Computed values

PET-MAD-S 1.6 (machine-learned potential) gives trigonal BiLaTe₂F₂ (P3m1, No. 156) ((2+2) SL) a volume per atom of 27.5 Å³/atom.
HSE06@PBE gives a sheet of PbBr2 (two layers, turned 180°, Br over a deeper Br) a calculated energy gap of 3.53 eV.
PBEsol0 predicts that trigonal GaScCu₂O₄ (P-3m1, No. 164) ((1+1) SL) has a calculated energy gap of 2.75 eV.
SCAN predicts that trigonal AlInSbAs (P3m1, No. 156) ((1+1) SL) has a volume per atom of 28.3 Å³/atom.
PBE gives cubic Y₄SbBi₃ (Pm-3m, No. 221) a volume per atom of 31.2 Å³/atom.
PET-OMAD-S+D3(BJ) (machine-learned potential) gives monoclinic K₂ClI (C2/m, No. 12) a volume per atom of 34.0 Å³/atom.
PET-MAD-S 1.6 (machine-learned potential) predicts that monoclinic Hg₂Cd₂S₂TeSe (Pm, No. 6) ((1+1) SL) has a volume per atom of 28.9 Å³/atom.
PBEsol gives tetragonal AlCdC₂Ni₆ (P4/mmm, No. 123) ((2+2) SL) a density of states N(E) averaged over approximately E_F ± 0.4 eV of 0.545 states/eV per atom.
PW91 predicts that Ga4N2PAs (Pm) has a calculated energy gap of 0.00 eV.
GLLB-SC predicts that trigonal GaAlAs₂ (P3m1, No. 156) ((2+2) SL) has a direction-averaged hole mass m_h (harmonic mean) of 0.216 mₑ.
SevenNet-0 (machine-learned potential) predicts that orthorhombic Rh₂SiGe (Pmc2₁, No. 26) ((1+1) SL) has a bulk modulus B of 159 GPa.
LDA predicts that rhombohedral Hf₃CN (R-3, No. 148) has a volume per atom of 13.7 Å³/atom.
AM05 predicts that tetragonal NiCoSi₄ (P4/mmm, No. 123) has a calculated energy gap of 0.00 eV.
r2SCAN+D4 predicts that an atomically thin sheet of In₂SeS (bilayer, parallel stacking, Se over S) (remark: doubtful) has a VBM depth below vacuum of 6.40 eV.
PBEsol predicts that Th2N2BrCl (P4mm) (1 + 1 superlattice) has an E_f of -2.15 eV/atom.
LDA predicts that an atomically thin sheet of MoSTe (two stacked monolayers, same orientation, tellurium over hollow sites) has an adhesion energy between the two layers of 0.365 J/m^2.
LDA predicts that trigonal H₂Cd₂O₂BrCl (P3m1, No. 156) ((2+2) SL) has a direction-averaged hole mass m_h (harmonic mean) of 0.849 mₑ.
rev-vdW-DF2 gives monoclinic Mn₂S₂TeSe (P2/m, No. 10) ((2+2) SL) a theoretical density of 5.301 g/cm3, a mean nearest-neighbour distance of 2.398 angstrom, a lattice constant a of 5.968 angstrom, a lattice parameter b of 3.383 angstrom, a unit cell dimension c of 11.82 angstrom and a β angle of the conventional unit cell of 91.97 degrees.
rev-vdW-DF2 predicts that an atomically thin sheet of WTe₂ has an E_f of 0.03 eV/atom.
rev-vdW-DF2 gives an atomically thin sheet of WO₂ (double layer, interlayer rotation 180°, O at the W top site) a VBM depth below vacuum of 6.49 eV.
r2SCAN predicts that a sheet of ZrSeTe (two layers, turned 180°, Te over a hollow) (remark: doubtful: the smearing may have much effect on the result) has a calculated energy gap of 0.40 eV.
PBE gives tetragonal GaNi₆Ge (P4/mmm, No. 123) ((2+2) SL) a theoretical density of 8.936 g/cm3, a mean nearest-neighbour distance of 2.521 angstrom, a lattice constant a of 3.580 angstrom, a unit cell dimension c of 14.34 angstrom, an avg. distance from Ga to its 12 NNs of 2.537 angstrom and an avg. distance from Ge to its 12 NNs of 2.529 angstrom.
PET-OMat-S (machine-learned potential) predicts that orthorhombic NbZrCN (Pmmm, No. 47) ((3+3) SL) has a G_H of 145.3 GPa and a VRH-averaged elastic modulus E of 365.9 GPa.
PBEsol gives trigonal In₂NAs (P3m1, No. 156) a theoretical density of 6.218 g/cm3, a mean nearest-neighbour distance of 2.290 angstrom, a lattice constant a of 3.865 angstrom, a unit cell dimension c of 6.577 angstrom and an average distance from In to the nearest atom of 2.229 angstrom.